DFT results

Crystal	Symmetry	Case	Method	Remark	Result
Mg3Cd4S6Se	Cm	neutral Cd vacancy (site 4 of 4), 28-atom cell	DFT (PBEsol)	doubtful: the moment doesn't fit the electron count, so bands are partly filled on this k-mesh	net spin magnetic moment per cell 0.553 μB; highest spin magnetic moment among all atomic sites 0.131 μB
L12 NiFe3	Pm-3m	point defect Fe_Ni (q = 0), 32-atom cell	r2SCAN meta-GGA	-	electronic density of states near the Fermi level (within about 0.4 eV) 0.890 states/eV per atom; spin polarization around the Fermi energy -71.66 %; net spin magnetic moment per cell 74.97 μB; highest spin magnetic moment among all atomic sites 2.885 μB
AlIn5N3As3	P31m	-	r2SCAN meta-GGA	-	electronic density of states near the Fermi level (within about 0.4 eV) 0.189 states/eV per atom
Al3FeSi2	Pbcn	-	DFT-LDA	-	formation energy per atom -0.29 eV/atom
Au4Ca3	R-3	point defect Zn_Au (site 1 of 3), 1 in 16	r2SCAN meta-GGA	-	substitution energy E_sub 1.13 eV
(101) Al2BaTe4 surface	P4/nbm	10.5 Å film	r2SCAN meta-GGA	doubtful: the cells may differ in a second way, such as a distortion that only some of them made, so their differences needn't come from the stated change	theoretical band gap 1.99 eV
Mo3TiS4Se4	P3m1	point defect V_Se (q = 0) (site 1 of 4), 36-atom cell, from the pure elements	HSE06+D3(BJ)	doubtful: it includes the strain energy of another functional's geometry	energy of formation 3.72 eV
Ti2InN	R3m	-	PET-MAD-S 1.6 (machine-learned potential)	-	formation energy per atom -1.23 eV/atom
(110) Mo4V5 surface	I4/mmm	19.3 Å film	optPBE-vdW	-	WF 4.81 eV
Ga4CoIr2	R-3m	point defect Ir_Ga (q = 0) (11-fold site), 28-atom cell, from the pure elements	PET-OMat-S (machine-learned potential)	-	energy of formation 1.37 eV
GaIn2Zr	I4/mmm	point defect Zr_In (q = 0), 36-atom cell	r2SCAN meta-GGA	-	mean outward relaxation of the nearest neighbours around the defect -0.015 Å; maximum host-atom displacement 0.087 Å
Ga2In4AsSb5	P3m1	point defect Pb_In (site 2 of 4), 1 in 12	DFT-LDA	doubtful	substitution energy E_sub 0.76 eV
Ga6La3SiGe5	R3	-	r2SCAN meta-GGA	-	V/N 22.6 Å³/atom
Al5Co3Ru2	P4/mmm	-	mTASK	-	electronic density of states near the Fermi level (within about 0.2 eV) 0.340 states/eV per atom
Sb4Te3	R-3m	point defect P_Te (3-fold site), 1 in 12	vdW-DF-cx	-	theoretical ε(lowest unoccupied) − ε(highest occupied) 0.000 eV
(101) In2Ir surface	I4/mcm	6.4 Å film	r2SCAN meta-GGA	-	surface energy γ 0.84 J m-2